We ran GGA-PBEsol on Pt2PbGe2 (space group P63/mmc) and found that its formation energy is -0.35 eV atom⁻¹.
We ran RPA@r2SCAN on PtWS4 (space group R-3m) and found that its formation energy is -0.50 eV atom⁻¹.
When GaAl2Te3 (space group C2/m) is calculated with r2SCAN-L (remark: doubtful: it includes the strain energy of another functional's geometry), the formation energy is -0.47 eV atom⁻¹.
When BaPdRuGe2 (space group I-4m2) is calculated with OFR2 (remark: doubtful: it includes the strain energy of another functional's geometry), the formation energy is -0.60 eV atom⁻¹.
We ran r²SCAN on TaAl2 (space group Fddd) and found that its formation energy is -0.10 eV atom⁻¹.
When MgCu2Zn3Si2 (space group P3m1) is calculated with LDA (remark: doubtful: it includes the strain energy of another functional's geometry), the formation energy is 0.04 eV atom⁻¹.
When Mg6ZnAl (space group Cmmm) (ordered Cmmm structure) is calculated with vdW-DF2 (remark: doubtful: it includes the strain energy of another functional's geometry), the formation energy is -0.03 eV atom⁻¹.
We ran r²SCAN on FeCuSbAsO6 (space group R3) (remark: doubtful: it includes the strain energy of another functional's geometry) and found that its formation energy is -1.10 eV atom⁻¹.